Computed values

compound	system	functional	remark	activation energy with respect to the adsorbed reactant [eV]	ΔE‡ measured from the infinitely separated reactants [eV]	barrier for the back reaction of the adsorbed products [eV]
amorphous SiO2 surface bearing 4.1 OH groups per nm²	reaction O-Si(SiCl3)Cl2* + H2O → O-Si(SiCl3)Cl(OH)* + HCl (co-reactant's ligand exchange; following O-H* + Si2Cl6 → O-Si(SiCl3)Cl2* + HCl; the grafted Si is bonded to one O of the surface; SiCl3 = trichlorosilyl), slab model with a 1.45 nm² lateral cell	HSE06-D3(BJ)//r²SCAN+rVV10	r2SCAN+rVV10 missed its lab check on barriers; a higher saddle may lie on the way; one patch of a glass that a learned potential made	0.62	0.14	0.61